First-principles data

Crystal & Space group & System & Functional & Remark & Result \\
\hline
InGaZnO₄ (IGZO) & P2/m & defect pair of a Hf-for-In substitution and a Li-for-Zn substitution (Hf_In–Li_Zn), Ga and Zn ordered in rows, charge +1, spin 1/2, on the In site with 6 O at a mean 2.19 Å, about C1 symmetry, nucleus: Ga with 5 O at 1.86 to 2.11 Å, 1.97 Å from the atom with the most spin, the higher in isotropic coupling's size of 2 such & DD-PBE0 on HSE06 geometries & - & ⁶⁹Ga quadrupole coupling constant 22.2 MHz; N↑ − N↓ in the atom's Voronoi cell -0.010 electrons \\
adsorbate-free Pt(111) & - & S atom (bonded to H and C, and to Pt of the surface) of intact adsorbed EtSH, coverage 0.94 per nm² & PBEsol ΔSCF on r2SCAN+rVV10 geometries & not checked against measurements & core-level S 2p3/2 binding-energy shift (relative to S bonded to H and C in gaseous EtSH, after adding the adsorbate-free surface's work function) 0.05 eV \\
clean (111)-oriented Cu₂O surface & - & Cl atom (in Cl4Si2; bonded to Si; one of 3 alike) of reacted Si2Cl6 (split into Cl4Si2 (on Cu and O) and 2 × Cl (on Cu)), coverage 0.81 per nm² & PBEsol ΔSCF on r2SCAN+rVV10 geometries & not checked against measurements; another termination may be more stable; the surface is metastable, as it has a lower form; other products may be lower & EB(Cl 2p3/2) − EB(Cl 2p3/2, Cl bonded to Si in Si₂Cl₆ gas) -1.59 eV \\
amorphous multicomponent oxide with In, Ga and Zn cations in a mole ratio of 2:1:2 & - & Ga atom (bonded to 4 O; 3.60 Å from the defect) at an O vacancy with one H 2.3 Å away (charge -1; as H on metal; the missing O was bonded to 2 In and 1 Zn; the metals nearest to the vacant site are In at 1.6 Å, In at 1.8 Å, Zn at 2.3 Å, Zn at 2.8 Å and Zn at 3.3 Å) & DFT-r2SCAN & not checked against measurements; a learned potential made the glass; metals trap two of the electrons, and in HSE06 such forms are almost never as stable as charge +1; without the cell's charged background, about 0.2 eV higher per unit of positive charge; with the core hole its sign may differ & Ga 1s BE shift (initial state only) vs. mean Ga BE of the defect-free film 0.01 eV; defect-induced initial-state shift in the Ga 1s binding energy of the same atom -0.07 eV \\
Ge(110) with one F bonded to every outermost Ge atom & - & etch step (*Ge)GeF3 + Br(g) → *Ge• + GeBrF3(g) (Br• breaking the last Ge-Ge back bond; once the site has reacted with 2 F2), 1.36 nm² cell & HSE06-D3(BJ)//r2SCAN+rVV10 & not checked against measurements; other bonds change too & desorption energy of the gaseous reaction product 0.50 eV \\
monoclinic hafnium oxide & P2₁/c & defect pair of a W-for-Hf substitution and a Zr-for-Hf substitution (W_Hf–Zr_Hf), charge +1, spin 1/2, about C1 symmetry, nucleus: O with 1 W at 1.95 Å and 2 Hf at 2.12 to 2.21 Å, 1.95 Å from the atom with the most spin & DFT-HSE06 & - & oxygen-17 hyperfine interaction tensor eigenvalue closest to zero 5.37 MHz; principal component of A(¹⁷O) with the second-largest magnitude 6.86 MHz; ¹⁷O HFC principal value Aii (greatest in magnitude) -11.3 MHz; core spin-polarisation contribution to A_iso(¹⁷O) 2.38 MHz \\
Si on Al's site near the interface of amorphous Al2O3 on amorphous SiO2 & - & 4.9 Å into the amorphous Al2O3 from interface 2, at a site bonded to 5 O & DFT-HSE06 & one site in one model; a metastable level; the glass itself may hold the carrier; involves a charge at which the stack's own anions bond to each other; this method missed its lab check & (+3/+2) charge transition level above the VBM of amorphous Al₂O₃ 0.43 eV; Ec − E(+3/+2), amorphous Al₂O₃ 5.01 eV; (+3/+2) charge transition level above the VBM of amorphous SiO₂ 0.92 eV; Ec − E(+3/+2), amorphous SiO₂ 6.55 eV \\
acid hydrolysis of the Si–O bond in the SiO₂ cluster model Si(OSiH₃)(OH)₂-OSiH₃ by aqueous H₃O⁺ & - & 4 further explicit waters, etchant at 1 mol/L, associative path & ωB97M-V/C-PCM//B3LYP-D4 & this method missed its lab check; in ωB97M-V/SMD it lies below a neighboring minimum, so is no barrier from that side; probably too high, as the hydronium must stay beside the bond & first transition-state free energy referenced to the reactants at infinite separation (silicon–oxygen bond formation, 25 °C) 70.7 kJ mol⁻¹; Gibbs free energy change from the isolated reactants to the second transition state (hydrogen transfer) at 25 °C 73.9 kJ mol⁻¹; Gibbs energy ΔG at 25 °C of the third TS referenced to the separated reactants (Si–O bond rupture accompanied by 2 hydrogen transfers) 80.5 kJ mol⁻¹ \\
initially bare Ir(100), after adsorbing 6.8 O per nm² & - & removal of one surface atom as IrO2(g), 1.18 nm² cell & r2SCAN+rVV10 & not checked against measurements; an upper bound & ΔE_rem (minimum over sites found, any ligands supplied by the surface) 6.97 eV \\
SiO₂ on strained Si₀.₇₅Ge₀.₂₅(110) lattice-matched in plane to Si & - & O atom (bonded to 1 P at 1.59 Å and 1 Si at 1.60 Å with an angle of 159°; bonded to the added P; 3.9 Å into the amorphous SiO2 from the interface) at a Si dangling bond (backed by three O) with P in place of the Si (charge 0; 4.3 Å into the amorphous SiO2 from the interface) in a stack & HSE06 ΔSCF & atoms' shifts narrowly missed their lab check; one small model of the interface & EB(O 1s, with defect) − EB(O 1s, same atom without defect) 0.00 eV \\
2H-aluminum nitride & - & defect pair of a C-for-N substitution and a Si-for-Al substitution (C_N–Si_Al), charge 0, Cs symmetry, atom: the defect's Si, with 1 C and 3 N as neighbours & DFT-r2SCAN & - & maximum eigenvalue of the atom's 3×3 on-site Hessian block (all other atoms frozen) 35.5 eV/Å²; intermediate principal value of the onsite force-constant tensor Φii (all other atoms clamped) 27.0 eV/Å²; on-site force constant along the softest direction (all other atoms fixed) 26.3 eV/Å² \\
gaseous Si(OMe)3(dmae) & - & name: (2-dimethylaminoethoxy)trimethoxysilane & r2SCAN-D4//ωB97X-D3(BJ) & not checked against measurements & vertical IE 7.69 eV; first adiabatic ionization energy 6.99 eV \\
reaction Ru(PhEt)(chd)* → Ru(cyclo[CH2CHCHCHCHCH])(PhEt)* + H* on Ru(10-15) precovered with 11.8 H per nm² & - & 1.69 nm² cell, PhEt: ethylbenzene, chd: 1,3-cyclohexadiene & rev-vdW-DF2 & the barrier may be too low, as DFT didn't follow the whole path & TS C···H distance (bond cleavage) 1.49 Å; magnitude of the imaginary vibrational wavenumber at the saddle point, slab kept rigid 785 cm⁻¹; q_Bader(ads) at the TS -0.31 e; zero-point energy correction to the forward activation energy -0.10 eV \\
ZnTe (zinc telluride) & F4̄3m & defect pair of an Al-for-Zn substitution and interstitial H (Al_Zn–Hᵢ), charge 0, C3v symmetry & DFT-r2SCAN & - & Al–H bond length at the defect (64-site supercell, single k-point) 1.607 Å; total spin moment m_spin 0 μ_B \\
hydroxylated monoclinic ZrO2(-111), with 4.5 bridging OH per nm² & - & C atom (bonded to 2 F and 2 C; one of 4 alike) of intact adsorbed octafluorocyclobutane, coverage 0.75 per nm² & PBEsol ΔSCF on r2SCAN+rVV10 geometries & its lab check passed, but had no case like this & C 1s BE (vs. E_vac of the adsorbate-free surface, one-point calibration to experiment) 296.34 eV \\
OH-terminated α-quartz SiO₂(0001) (geminal silanols, 9.7 OH/nm²) & - & etch step (*O)SiCl3 + HCl(g) → *OH + SiCl4(g) (HCl breaking the last Si-O back bond; once the site has reacted with 1 HCl), 1.44 nm² cell & r2SCAN+rVV10 & - & vacuum-aligned highest occupied level of the product slab, free of gaseous products -8.12 eV; bottom of the slab's unoccupied states relative to vacuum at the end of the step, with any evolved gas removed -1.89 eV; outward dipole difference per cell, μ_final − μ_initial, between the surfaces after and before the step, with any gaseous product desorbed -0.12 e Å \\
argutite (germanium dioxide) & - & Ag-for-Ge substitution (Ag_Ge), charge 0, spin 1/2, about D2h symmetry, nucleus: Ge with 6 O at 1.86 to 1.92 Å, 2.92 Å from the atom with the most spin, mean of 2 alike & PBEsol on HSE06 geometries & the isotropic part lacks core polarization & ⁷³Ge isotropic HF parameter a 1.81 MHz; b(⁷³Ge) (hyperfine tensor with A∥ = a + 2b) -0.06 MHz \\
glassy GeSe₂ & - & reaction Ge-Se + H2S → Ge-SH + H-Se of one molecule with one Ge-Se bond, at one 2.36 Å bond picked as typical, with the attacked Ge bonded to 4 Se, and the leaving Se to 2 Ge at an angle of 102° to the bond & r2SCAN on r2SCAN+rVV10 geometries & the same calculation in r2SCAN+rVV10 missed its lab check on reaction energies; a learned potential made the glass & energy change on reaction, starting from the free gas and the gas-free glass (negative when favoured) 0.92 eV \\
hydroxylated α-Al₂O₃ (0001) facet with bridge-bonded OH at a surface concentration of 15.3/nm² & - & C atom (in C5O5W; bonded to O and W; C-O 1.15 Å, C-W 2.04 Å; one of 4 alike) of the adsorbed product of the step W(CO)6 → W(CO)5* + CO, coverage 0.73 per nm² & r2SCAN on r2SCAN+rVV10 geometries & the product may have lower forms & atoms-in-molecules (AIM) charge on C in the ground state 0.84 e; Bader charge on core-ionised C, counting the hole's positive charge 0.29 e; Bader electrons gained by the adsorbate upon core-hole creation (overestimates the charge transfer) 0.14; max–min spread in initial-state C 1s chemical shifts among like atoms 0.11 eV \\
bare Co(0001) substrate & - & ordered monolayer of the phosphonic acid C11H26NO3P (R-PO(OH)2 → RPO3H* + ½ H2, R = 11-aminoundecyl), 4.76 molecules per nm², 1 per cell & rev-vdW-DF2 & not checked against measurements & energy change per molecule on reaction of the gas with the uncoated surface (negative if energy is released) -2.66 eV; areal reaction energy ΔE/A (uncoated surface and gas as reference, ΔE < 0 favorable) -12.7 eV/nm²; Φ_bare 5.23 eV \\
wurtzite gallium nitride & - & defect pair of a Fe-for-Ga substitution and interstitial N (Fe_Ga–Nᵢ), charge +1, spin 5/2, about C1 symmetry, nucleus: Ga with 4 N at 1.89 to 2.09 Å, 3.48 Å from the atom with the most spin & DD-PBE0 on HSE06 geometries & a state with opposed spins is lower; not HSE06's ground state & ⁶⁹Ga quadrupole coupling constant 66.3 MHz; N↑ − N↓ in the atom's Voronoi cell 0.025 electrons \\
CuAl₂ (copper dialuminide) & I4/mcm & suspended 1.48 nm diameter [100]-oriented nanowire, 72 atoms per repeat, as Al48Cu24, 300 K, current along the wire & DFT-r2SCAN & not checked against measurements; partly reconstructed from the ideal cut & ballistic conductance Gb with EF shifted by -0.1 eV 10.0 G₀ \\
antipolar o-Hf₀.₅Zr₀.₅O₂ (Pbca) with 18.8% Tm cation substitution compensated by 4.69% vacancies on the O sublattice & - & stress-free, one quasi-random Hf13Zr13Tm6O61 cell & r2SCAN+rVV10 & a more distorted form of the stress-free antipolar phase is lower & mean qB(Tm) 2.21 e; mean qB(Hf) 2.72 e; mean qB(Zr) 2.68 e; mean qB(O) -1.37 e \\
amorphous In-Ga-Zn oxide (In:Ga:Zn = 5:1:3) & - & In atom (bonded to 5 O and 1 H; to 6 O without the defect; 2.00 Å from the defect) at an O vacancy holding one H (charge +1; as H on metal; the missing O was bonded to 3 In and 1 Zn; nearest metals Zn at 1.9 Å, In at 2.1 Å, In at 2.2 Å, In at 2.8 Å and Zn at 3.0 Å) & HSE06 on r2SCAN geometries & such values missed their lab check, which had only other elements; a learned potential made the glass & C_Q(¹¹⁵In) 137 MHz \\